Simulation summary

When Ca2CdSb2 in Pnma, #62 is calculated with G0W0 with spin-orbit coupling, the computed bandgap energy is 1.1 eV.
When Zn5SeS4 in I-4m2, #119 is calculated with HSE06, the computed bandgap energy is 3.1 eV.
We ran HSE06 on NbIn31Sn16S16 in P2 and found that its computed bandgap energy is 0.0 eV.
When AgCdGaSe3 in Cm, #8 is calculated with HSE06, the computed bandgap energy is 0.8 eV.
When Bi3GaO6 in Cmc21 is calculated with r2SCAN+rVV10, the computed bandgap energy is 2.9 eV.
When Mg2CdTe3 in Cc, #9 is calculated with G0W0 with spin-orbit coupling, the computed bandgap energy is 3.0 eV.
When A-site-ordered perovskite CaCu3Ru4O12 is calculated with PBEsol, the computed bandgap energy is 0.0 eV.
We ran G0W0 with spin-orbit coupling on Ag2S3 in Fdd2, #43 and found that its computed bandgap energy is 2.0 eV.
We ran HSE06 on Tl4Au6Se5 in P-62c, #190 and found that its computed bandgap energy is 1.6 eV.
We ran r2SCANh on calcite-type FeBO3 and found that its computed bandgap energy is 3.1 eV.
When TlCu2TaS4 in Ama2 is calculated with HSE06, the computed bandgap energy is 2.8 eV.
We ran DD-r2SCANH with spin-orbit coupling on Sc6TeO12 in R-3, #148 and found that its computed bandgap energy is 6.4 eV.